Task: estimate the RPBE on rescaled rev-vdW-DF2 geometries result for outdiffusion of chlorine at the TaSi2(10-12) surface with Si termination (1.0 Cl atoms/nm², from the most stable subsurface site within 2.15 Å of the surface to the most stable surface site) (remark: not checked against measurements; a host atom moved far off its site; metastable, as a structure with a displaced host atom lies over 1 eV lower; the saddle leads to a state with a displaced host atom; not the effective barrier, as the route passes a lower minimum that would trap the atom).
Answer: E_TS − E_IS without zero-point energy 0.16 eV

Q: What does r2SCAN+rVV10 on rescaled rev-vdW-DF2 geometries give for outward diffusion of S at the Si-terminated NbSi2(10-12) surface (1.0 S atoms/nm², from its most stable site 2.15 to 4.3 Å deep to that up to 2.15 Å deep) (remark: not checked against measurements; metastable, as a structure with a displaced host atom lies over 1 eV lower; the saddle leads to a state with a displaced host atom; not the effective barrier, as the route passes a lower minimum that would trap the atom)?
A: The E_TS − E_IS without zero-point energy is 0.23 eV.

Q: What does r2SCAN+rVV10 on rescaled rev-vdW-DF2 geometries give for N diffusion into the Al-terminated θ-CuAl2(001) surface (N coverage 9.6 nm⁻² (7 per cell), least strongly bound atom, lowest-energy adsorption site → lowest-energy subsurface site (depth ≤ 2.15 Å), others stay on the surface) (remark: not checked against measurements; the layer reconstructs the surface, and other reconstructions may be lower; metastable, as a structure with another adatom moved lies lower; a whole plane shifted sideways, so it may depend on the slab's size; a lower route may have been missed; a lower minimum on the outer side makes the barrier from there higher; not the effective barrier, as the route passes a lower minimum that would trap the atom)?
A: The E_TS − E_IS without zero-point energy is 0.49 eV.

Q: What does RPBE on rescaled rev-vdW-DF2 geometries give for Cl diffusion toward the surface at the Si-terminated (021) face of C49-phase TiSi2 (axes a < c < b, 1.2 Cl atoms/nm², from its most stable site up to 2.37 Å deep to that on the surface) (remark: not checked against measurements; the real surface would probably be partly covered by its own adatoms; metastable, as a structure with a displaced host atom lies over 1 eV lower; the saddle leads to a state with a displaced host atom; not the effective barrier, as the route passes a lower minimum that would trap the atom)?
A: The E_TS − E_IS without zero-point energy is -0.01 eV.

Task: estimate the RPBE on rescaled rev-vdW-DF2 geometries result for outward Cl diffusion at Mo(111) (1.9 Cl atoms/nm², from the most stable site 2.15–4.3 Å below the surface to the most stable surface site) (remark: not checked against measurements; the saddle leads to a state with a displaced host atom; not the effective barrier, as the route passes a lower minimum that would trap the atom).
Answer: E_TS − E_IS without zero-point energy 0.38 eV